Simulation summary

| Compound | Symmetry | Case | Method | Work function [eV] |
|---|---|---|---|---|
| Na2Ru2O7 (0 1 0) surface | Ima2 | - | r2SCAN meta-GGA | 5.18 |
| TaFeCo (2 1 1) surface | Imma | - | r2SCAN meta-GGA | 4.43 |
| Ti3O4 (3 1 0) surface | Pm-3m | - | r2SCAN+rVV10 | 3.29 |
| Pd3Pb3Bi4 | Cmcm | (061) surface | r2SCAN+rVV10 | 4.11 |
| Pt3Ga2GeSi3 (1 0 1) surface | Pcca | - | r2SCAN meta-GGA | 4.62 |
| τ-Ti3Ni20B6 (1 0 0) surface | - | spin-paired calculation | r2SCAN meta-GGA | 4.54 |
| Ni2AlSi (1 0 2) surface | P4/mmm | spin-paired calculation | r2SCAN meta-GGA | 4.86 |
| Ti4CoBe3 (11-23) surface | R-3m | - | r2SCAN meta-GGA | 3.85 |
| Y4RhSe3 (2 2 1) surface | Cmcm | - | r2SCAN meta-GGA | 3.08 |
| CaGdO2 (10-17) surface | R-3m | - | r2SCAN meta-GGA | 2.92 |
| Ti5Ge2Ta2N10 | P-3m1 | (0001) surface | r2SCAN meta-GGA | 5.45 |
| Pd3IrTe4 (10-14) surface | P-3m1 | - | r2SCAN meta-GGA | 4.85 |
| La2Ta2C3 (0 0 1) surface | C2/m | - | r2SCAN meta-GGA | 2.25 |
| ZnSbTe (0 1 1) surface | Pnma | - | r2SCAN meta-GGA | 4.72 |
| tricopper arsenide (0001) surface | P63/mmc | - | r2SCAN meta-GGA | 4.62 |
| Sr2Pd2Zn (1 1 2) surface | Immm | - | r2SCAN meta-GGA | 2.80 |
| Pt2Zn (1 0 1) surface | P2/m | - | r2SCAN meta-GGA | 5.26 |
| Hf5Sn3 (21-30) surface | P63/mcm | - | r2SCAN meta-GGA | 4.49 |
| Ti2MoHg (3 3 1) surface | Fm-3m | - | r2SCAN+rVV10 | 4.27 |
| ThAl2Ge2 (0001) surface | P-3m1 | - | r2SCAN meta-GGA | 4.21 |
| Hf2ZrSi2 (3 1 0) surface | P4/mbm | - | r2SCAN meta-GGA | 3.90 |
| ordered IrTe1.5Se1.5 (02-21) surface | R-3 | - | r2SCAN+rVV10 | 5.05 |
| ordered Cs0.5K0.5C4 (0001) surface | P-3m1 | - | r2SCAN+rVV10 | 2.35 |
| WPt3 (1 1 4) surface | I4/mmm | - | r2SCAN meta-GGA | 4.91 |